Computed values

(101) surface of α-cristobalite SiO₂ with 4.9 Q³ silanols/nm², band of the bend of OH bonded to Si (mixed with the Si-O stretch of OH bonded to Si; motion of the slab's own bonds; the higher in wavenumber of 2 such; 2 modes per cell) at the reacting site before the step O-SiMe3* + SiCl4 → O-SiCl3* + SiMe3Cl (earlier: SiMe3(NMe2) binds at O-H and loses NMe2 as HNMe2), 1.6 nm² cell by r2SCAN+rVV10 (remark: not checked against measurements) => infrared intensity (per cell, field normal to the surface) 0.5 km/mol